HfZrO4 (Pc), Sc on Hf's site next to a vacancy of O, on the O site with 2 Hf + 1 Zr neighbours at a mean 2.11 Å, net spin 1 μB at charge -2 and 0 μB at charge -3, in a metastable form at charge -2; DD-r2SCAN (remark: the pair isn't bound at some charges; such barriers missed their lab check, and real ones can be far lower); classical capture barrier from the configuration-coordinate curves (electron capture at charge -2) 0.01 eV; Marcus capture barrier (electron capture at charge -2) 0.01 eV
alpha-quartz GeO2, Ge vacancy (V_Ge), μ_tot(q = 0) = 0 μB, μ_tot(q = -1) = 1 μB, q = 0 in a metastable atomic configuration; HSE06 (remark: a lower electronic state was found; it has rearranged away from the named sites; one charge is never the lowest (negative U); one vibration describes it poorly; from an extrapolated curve; such barriers missed their lab check, and real ones can be far lower); classical capture barrier from the configuration-coordinate curves (electron capture at charge 0) 1.13 eV; Marcus capture barrier (electron capture at charge 0) 0.23 eV; Marcus capture barrier (hole capture at charge -1) 0.02 eV
MgO, H interstitial (H_i), net magnetization 0 μB (q = +1), 1 μB (q = 0); HSE06 (remark: one charge is never the lowest (negative U); one vibration describes it poorly; from an extrapolated curve; such barriers missed their lab check, and real ones can be far lower); classical capture barrier from the configuration-coordinate curves (electron capture at charge +1) 0.51 eV; Marcus capture barrier (electron capture at charge +1) 0.38 eV
rutile TiO2 (P42/mnm), Ga on Ti's site, net spin 2 μB at charge +1 and 1 μB at charge 0; HSE06 (remark: depends on the cell's size; the host also self-traps holes; from an extrapolated curve; such barriers missed their lab check, and real ones can be far lower); classical capture barrier from the configuration-coordinate curves (hole capture at charge 0) 0.19 eV; Marcus capture barrier (hole capture at charge 0) 0.19 eV
tetragonal SrTiO3 (I4/mcm), Os on Ti's site, net spin 1 μB at charge +3 and 2 μB at charge +2; DD-r2SCAN (remark: the carrier changes its orbital on the way; depends on the cell's size; may include a distortion of the host itself; from an extrapolated curve; such barriers missed their lab check, and real ones can be far lower); classical capture barrier from the configuration-coordinate curves (electron capture at charge +3) 0.91 eV; classical capture barrier from the configuration-coordinate curves (hole capture at charge +2) 0.04 eV
monoclinic ZrO2 (P21/c), interstitial N, net spin 1 μB at charge 0 and 0 μB at charge -1, in a metastable form at charge 0; HSE06 (remark: one charge is never the lowest (negative U); the host also self-traps holes; such barriers missed their lab check, and real ones can be far lower); classical capture barrier from the configuration-coordinate curves (hole capture at charge -1) 0.24 eV; Marcus capture barrier (hole capture at charge -1) 0.15 eV
InGaZnO4 (P2/m), N–Sn complex (N_O–Sn_Ga), cation-ordered cell, O site with 2 Ga + 2 Zn neighbours and average bond length 2.03 Å, M = 1 μB at charge +3, M = 0 μB at charge +2; DD-r2SCAN (remark: one charge is never the lowest (negative U); the pair isn't bound at some charges; such barriers missed their lab check, and real ones can be far lower); classical capture barrier from the configuration-coordinate curves (electron capture at charge +3) 0.33 eV; Marcus capture barrier (electron capture at charge +3) 0.39 eV; classical capture barrier from the configuration-coordinate curves (hole capture at charge +2) 0.00 eV; Marcus capture barrier (hole capture at charge +2) 0.01 eV
alpha-quartz SiO2, S–Zr complex (S_O–Zr_Si), net magnetization 0 μB (q = 0), 1 μB (q = -1); DD-r2SCAN (remark: such barriers missed their lab check, and real ones can be far lower); classical capture barrier from the configuration-coordinate curves (electron capture at charge 0) 0.15 eV; Marcus capture barrier (electron capture at charge 0) 0.07 eV
bixbyite In2O3 (Ia-3), Mn on In's site, on the In site with 6 O neighbours at a mean 2.19 Å, net spin 3 μB at charge +1 and 4 μB at charge 0, in a metastable form at charge +1; HISS (remark: from an extrapolated curve; such barriers missed their lab check, and real ones can be far lower); classical capture barrier from the configuration-coordinate curves (electron capture at charge +1) 0.02 eV
wurtzite AlN (P63mc), Re on Al's site, net spin 4 μB at charge 0 and 5 μB at charge -1, in a metastable form at charge 0; r2SCAN (remark: from an extrapolated curve; such barriers missed their lab check, and real ones can be far lower); classical capture barrier from the configuration-coordinate curves (hole capture at charge -1) 2.15 eV
HfO2 (Pca21), substitutional W impurity at the Hf site (W_Hf), net magnetization 3 μB (q = -1), 2 μB (q = -2); r2SCAN (remark: one charge is never the lowest (negative U); such barriers missed their lab check, and real ones can be far lower); classical capture barrier from the configuration-coordinate curves (hole capture at charge -2) 2.44 eV
alpha-Al2O3 (R-3c), Y on Al's site next to a vacancy of O, net spin 1 μB at charge +3 and 0 μB at charge +2; HSE06 (remark: such barriers missed their lab check, and real ones can be far lower); classical capture barrier from the configuration-coordinate curves (hole capture at charge +2) 0.24 eV
4H-SiC (P63mc), Ga–vacancy complex (Ga_Si–V_Si), both defect sites at hexagonal (h) Si positions, net magnetization 2 μB in charge state -1 and 3 μB in charge state -2; DD-r2SCAN (remark: the same atoms are lower as another defect; the spin is unsure; may be a broken-symmetry spin state; the pair isn't bound at some charges; such barriers missed their lab check, and real ones can be far lower); classical capture barrier from the configuration-coordinate curves (electron capture at charge -1) 1.98 eV; Marcus capture barrier (electron capture at charge -1) 1.86 eV
Si, Ga–Zn complex (Ga_Si–Zn_Si), net magnetization 1 μB (q = 0), 0 μB (q = -1); HSE06 (remark: such barriers missed their lab check, and real ones can be far lower); classical capture barrier from the configuration-coordinate curves (electron capture at charge 0) 1.38 eV; Marcus capture barrier (hole capture at charge -1) 0.08 eV
β-Si3N4 (P63/m), P–P complex (P_Si–P_Si), μ_tot(q = +1) = 1 μB, μ_tot(q = 0) = 0 μB, q = 0 in a metastable atomic configuration; DD-r2SCAN (remark: one charge is never the lowest (negative U); such barriers missed their lab check, and real ones can be far lower); classical capture barrier from the configuration-coordinate curves (electron capture at charge +1) 1.30 eV; Marcus capture barrier (electron capture at charge +1) 0.55 eV; classical capture barrier from the configuration-coordinate curves (hole capture at charge 0) 1.17 eV; Marcus capture barrier (hole capture at charge 0) 0.79 eV
BN (F-43m), Fe on B's site, net spin 0 μB at charge +1 and 1 μB at charge 0, in a metastable form at charge 0; HISS (remark: a lower electronic state was found; such barriers missed their lab check, and real ones can be far lower); classical capture barrier from the configuration-coordinate curves (hole capture at charge 0) 0.95 eV; Marcus capture barrier (hole capture at charge 0) 0.82 eV